Simulation summary

According to r2SCAN, a Si vacancy near the interface of SiO2 on Si0.75Ge0.25(110) strained to Si (4.5 Å into the Si0.75Ge0.25 from interface 2, at a site bonded to 1 Ge + 3 Si) (remark: one site in one model; a broken-symmetry spin state; the same calculation in HSE06 missed its lab check) has a (0/-1) charge transition level above the VBM of Si0.75Ge0.25 of 0.25 eV.

According to HISS, a Si vacancy with added H near the interface of HfO2/SiO2 on Si0.75Ge0.25(001) strained to Si (3.1 Å into the Si0.75Ge0.25 from interface 1, the upper (001) face of Si0.75Ge0.25 against SiO2) (remark: one site in one model; a metastable level in HSE06; an unsure charge correction; the same calculation in HSE06 missed its lab check) has a (-3/-4) charge transition level above the VBM of Si0.75Ge0.25 of 0.03 eV.

At the HSE06 level, interstitial H near the interface of fully strained Si0.75Ge0.25 on Si(001) (depth 4.1 Å in Si0.75Ge0.25 from interface 1, 1 Ge + 1 Si neighbours for q = +1, 1 Si for q = -1) (remark: one site in one model; this method missed its lab check) shows a (+1/-1) charge transition level above the VBM of Si0.75Ge0.25 of 0.46 eV, a thermodynamic transition level (+1/-1), energy below the conduction band edge of Si0.75Ge0.25 of 0.45 eV, an ε(+1/-1) − E_VBM, Si of 0.72 eV and a trap level depth Ec − Et for the +1/-1 transition, relative to Ec of silicon of 0.40 eV.